C₃H₅NO₂ in P1̄ was studied in LDA, where its theoretical smallest direct gap equals 5.288 eV.
Within MACE-MPA-0 (machine-learned potential), Y₂Pt₃PdAl₂ in P3m1 (uniaxial strain ∥ [0001]: -0.5%) is found to have an energy relative to the unstrained cell of 0.207 meV/atom and a uniaxial stress, positive in tension of -0.693 GPa.
Within WC, Ir₂Al₃ in I4/mmm (at the lattice parameters of Co₂Al₃) is found to have a theoretical band gap of 0.00 eV.
Hf₄Co₃Au in Pm was studied in PBEsol, where its density of states within about 0.2 eV of the Fermi level equals 0.702 states/eV per atom.
Within PBEsol, Rh21B6Sn2 in Fm-3m is found to have a density of states within about 0.4 eV of the Fermi level of 0.920 states/eV per atom.
Within WC, Li₂MgGeTe₄ in I4̄ (remark: without LO-TO splitting) is found to have a highest zone-center phonon of 350 cm-1.
Au₂ZnSiSe₄ in Pmn2₁ (uniaxial strain ∥ [001]: -3%) was studied in Hartree-Fock, where its theoretical band gap equals 7.72 eV.
CsRbIrCl₄Br₂ in I4̄m2 (+2.4% biaxial strain parallel to (001)) was studied in GAM, where its magnetic moment equals 0.11 μB/atom.
La₆As₂SbBi₃ in C2/m (+1% biaxial strain parallel to (010)) was studied in PBEsol, where its volume equals 33.0 Å³/atom.
SrCaO₂ in R3̄m (-2% biaxial strain parallel to (0001)) was studied in HSE06, where its strain normal to the (0001) plane equals 1.145 %.
Within r²SCAN, TiZn₂Al₅ in C2/m (-2% biaxial strain parallel to (010)) is found to have a lattice constant a of 16.59 Å, a lattice constant b of 3.911 Å, a lattice constant c of 3.817 Å, a density of 4.230 g/cm³, a mean distance to the nearest neighbour of 2.595 Å and a shortest distance from Al to its first shell of neighbours of 2.519 Å.
Within PET-OMat-S (machine-learned potential), BaLaMnO₄ in I4mm is found to have a shear modulus (Hill average) of 52.73 GPa, a Young's modulus (Hill average) of 133.8 GPa, an elastic constant C11 of 198.4 GPa, an elastic constant C12 of 56.20 GPa, an elastic constant C13 of 74.90 GPa and an elastic constant C33 of 100.6 GPa.
Within LDA, Hf₃Ti₂Se₉Te in P3m1 (at p = 3 GPa) is found to have a density of states within about 0.4 eV of the Fermi level of 0.299 states/eV per atom.
Within PBEsol, Sr₃In₂O₅Se in P4/mmm (remark: without LO-TO splitting) is found to have a highest zone-center phonon of 685 cm-1.
L12 UAl₃ (uniaxial strain ∥ [001]: +0.75%) was studied in LDA (remark: not the ground state; doubtful), where its mean Fermi velocity equals 1.924 10⁵ m/s.
Within MACE-MPA-0 (machine-learned potential), Y₃Co₇Cu₂ in R3̄m (remark: without LO-TO splitting) is found to have a highest zone-center phonon of 250 cm-1.
Ba₃Mg₆Pt₃Ag₂Au in Fmm2 (-3% biaxial strain parallel to (010)) was studied in PBEsol, where its volume equals 23.0 Å³/atom.
Within r²SCAN, TiVCr₂N₄ in P2/m is found to have a spin polarisation near the Fermi level of 25.85 % and a largest spin moment on one atom of 2.744 μB.
Within B1WC, C₂H₆N₁₀O₂ in P1̄ (-1% biaxial strain parallel to (001)) is found to have a theoretical band gap of 4.69 eV.
Within WC, FeRhPt in I4mm (remark: not the ground state) is found to have a magnetic moment of 0.97 μB/atom.
Within TPSS, cubic CaSiO₃ perovskite in Pm3̄m (-2.25% equibiaxial strain in (001), other strain components zero) is found to have a theoretical band gap of 5.10 eV.
Within r²SCAN, Ca₂AuGe₂ in C2/m is found to have a density of states within about 0.2 eV of the Fermi level of 0.280 states/eV per atom.
Ag2TiWO6 in R3 was studied in CHGNet 0.3.0+D3(BJ) (machine-learned potential), where its volume equals 13.1 Å³/atom.
NaPb₄Ta₃O₁₂ in Im3̄m (at the lattice parameters of NaBa₄Ta₃O₁₂) was studied in PBEsol, where its electron effective mass equals 0.26 m_e.